1. hexagonal perovskite Nb4Ba5O15: r2SCAN calculated VBM–CBM gap 3.19 eV [measured: band gap = 3.85 eV (layered perovskite)]